First-principles data

crystal	case	method	length of the barium–oxygen bond to the ligand [angstrom]	d(Ba–OH) [angstrom]	d_min(Ba–OH2) [angstrom]	longest Ba–O(aqua) distance [angstrom]
[Ba(HO₂)(OH)(H₂O)₆](aq)	distorted dodecahedral, singlet, ligand bound by 1 O, protonated at O; ligand, in any protonation state: peroxide	B3LYP-D4/C-PCM with no outer waters	2.804	2.619	2.801	3.006